First-principles data

Crystal, Symmetry, Case, Method, Remark, Result
α-cristobalite SiO2(101) with 4.9 single silanols per nm², -, "band of the O-C stretch of CH3 bonded to O (the lower in wavenumber of 2 such; one mode per cell) at the reacting site after the step O-Hf(OMe)3* → O-HfH(OMe)2* + H2C=O (earlier: Hf(OMe)4 monomer binds at O-H and loses OMe as MeOH), 1.6 nm² cell", r2SCAN+rVV10, not checked against measurements; the product may have lower forms, "infrared intensity (per cell, field normal to the surface) 2.2 km/mol"
breaking of the Si–C bond in Si(OH)2F-CH2SiH3 (model cluster for SiC or SiCO) by aqueous H3PO4, -, "3 additional explicit water molecules, 1 M etchant, associative mechanism", LC-ωPBE-D3(BJ)/SMD//B3LYP-D4, this method missed its lab check, "Gibbs energy barrier at 25 °C (largest rise from the reactants or any minimum reached first) 158.3 kJ/mol; log10 of the Eyring rate per bond in s⁻¹ (25 °C, 1 mol/L of etchant) -14.9"
monoclinic HfO2, -, "Zr substituting for Hf complexed with Ca substituting for Hf (Zr_Hf–Ca_Hf), charge -2, atom: Zr with 7 O at 1.96 to 2.30 Å, part of the defect", PBEsol ΔSCF on r2SCAN geometries, "such values missed their lab check, which had only other elements", core-level Zr 3d binding-energy shift (relative to Zr on Hf's site at charge 0) -0.58 eV
amorphous ternary oxide containing indium and gallium in a mole ratio of 2 to 1, -, "O atom (neighbours Ga at 1.88 Å (which has 5 O), Ga at 1.98 Å (6 O), In at 2.18 Å (5 O), In at 2.50 Å (4 O); 2.75 Å from the defect) at an O vacancy (charge 0; the missing O was bonded to 4 In; nearest metals In at 1.6 Å, In at 2.2 Å, In at 2.2 Å, In at 2.6 Å and In at 3.6 Å)", HSE06 ΔSCF on r2SCAN geometries, not checked against measurements; a learned potential made the glass, core-level O 1s binding-energy shift (relative to its element's mean in the defect-free film) -0.09 eV
"F_i defect in amorphous In-Ga-Zn oxide, cation ratio In:Ga:Zn = 1:3:6", -, mean over 3 sites with 1 In + 2 Zn around the defect's anion, hybrid DFT (HSE06), a learned potential made the glass; not checked against measurements; a lower hop is often missed; one hop doesn't show how mobile it is, "lowest single-hop barrier (charge -1, F moves to another place) 0.58 eV"
"amorphous mixed oxide of indium, gallium and zinc in the atomic proportions 2:3:1", -, "Ga atom (with a share of the trapped electrons; neighbours O at 1.90, 1.93 and 1.95 Å; nearest metal In at 2.60 Å; 1.97 Å from the defect) at an O vacancy holding one H (charge -1; as H on metal; the missing O was bonded to 1 In, 2 Ga and 1 Zn; nearest metals In at 1.6 Å, Ga at 2.0 Å, Ga at 2.1 Å, Zn at 2.7 Å and Ga at 3.5 Å)", HSE06 on r2SCAN geometries, "such values missed their lab check; a learned potential made the glass; it may ionize in a larger cell; metals trap two of the electrons, and in HSE06 such forms are almost never as stable as charge +1", quadrupole coupling C_Q of ⁷¹Ga -23.4 MHz; field-gradient asymmetry η 0.66
clean Si-Co-Si trilayer-terminated CoSi2(111), -, "intact adsorbed Ti(OMe)4, surface coverage 0.91 nm⁻²", r2SCAN on r2SCAN+rVV10 geometries, -, work function with the adsorbate 3.15 eV
monoclinic ZrO2, P21/c, "Hf on Zr's site next to N on O's site, charge +2, spin 1/2, on the O site with 3 Zr at a mean 2.09 Å, about C1 symmetry, nucleus: Zr with 7 O at 2.07 to 2.31 Å, 3.15 Å from the atom with the most spin", hybrid DFT (HSE06), -, quadrupole coupling eQVzz/h of ⁹¹Zr -44.7 MHz; field-gradient asymmetry η 0.07; net spin on the atom (in its Voronoi cell) 0.006 electrons; net s spin on the atom (in its PAW sphere) 0.002 electrons; net p spin on the atom (in its PAW sphere) 0.001 electrons; net d spin on the atom (in its PAW sphere) 0.004 electrons
CH2CH2OH* on Ir(111) at an EtCp precoverage of 1.9 nm⁻², -, 1.61 nm² surface supercell, rev-vdW-DF2, this method missed its lab check on clean surfaces; the clean surface's cell may differ in width, change in adsorption energy from the clean surface (positive if weaker) 0.22 eV
reaction of the WO3 model cluster WO2(OH)-OWO2OH with HF2⁻ and NH4⁺ in water that breaks the W–O bond, -, "reactants plus 3 explicit H2O, preformed etchant complex conc. 1 M, incoming group attaches to the metal first", ωB97M-V/C-PCM//B3LYP-D4, "this method missed its lab check; in ωB97M-V/SMD it lies below a neighboring minimum, so is no barrier from that side; includes the metal's uptake of water; the metal may hold too few waters; forms with a further bridge, which can be much lower, were left out", "Gibbs energy of the first transition state relative to the separated reactants (W-F forms and H transfer, 25 °C) -76.3 kJ/mol"
the reaction H2O2* → OOH* + H* on Pt(111), -, -, RPBE//rev-vdW-DF2, -, activation barrier from the adsorbed reactant 0.76 eV; energy of the transition state relative to the gas-phase reactant 0.81 eV
diamond cubic Si, Fd-3m, "S on Si's site next to Te on Si's site, charge +1, spin 1/2, about Cs symmetry, nucleus: Si with 4 Si at 2.35 to 2.37 Å, 5.87 Å from the atom with the most spin, mean of 2 alike", DD-PBE0 on HSE06 geometries, probably depends on the cell's size; sensitive to the k-mesh; the isotropic part lacks core polarization, isotropic ²⁹Si hyperfine coupling a -15.8 MHz; axial ²⁹Si hyperfine coupling b (A∥ = a + 2b) -0.49 MHz
H_i in a-In-Si-O (In:Si = 5:1), -, "E_F at the CBM, referenced to ½H2", HISS, a learned potential made the glass; not checked against measurements, "standard deviation over samples of the formation energy at the most stable site (charge +1) 0.20 eV; standard deviation over samples of the formation energy at the most stable site (charge -1, counting only the hydride at -1) 0.36 eV"
pristine m-WO3(001), -, "ordered monolayer of the phosphonic acid C6H2F5O3P (R-PO(OH)2 → RPO3H* + H*, R = pentafluorophenyl, H* on a surface anion), 3.69 molecules/nm², 2 per cell", rev-vdW-DF2, "this kind of calculation missed its lab check; such tilts were far too large; protons moved, so the layer isn't quite the equation's product", mean tilt of the tails from the surface normal 27 degrees
gas-phase dissociative electron attachment e⁻ + Ge(Me-amd)2 → Ge(Me-amd)⁻ (rearranged) + Me-amd, -, "Me-amd: N,N'-dimethylacetamidinato", r2SCAN-D4//ωB97X-D3(BJ), not checked against measurements, thermochemical threshold energy at 0 K 2.78 eV
bulk fcc Cu without defects, -, "smallest cell, too small to slip, elongated along the normal to (221) at 0 K without lateral cell relaxation or shear, tensile stress counted positive", DFT (r2SCAN), -, normal stress (at 0% strain) 0.1 GPa; normal stress (at 3% strain) 6.7 GPa; normal stress (at 6% strain) 12.1 GPa; normal stress (at 9% strain) 16.3 GPa; normal stress (at 12% strain) 19.3 GPa; normal stress (at 15% strain) 21.3 GPa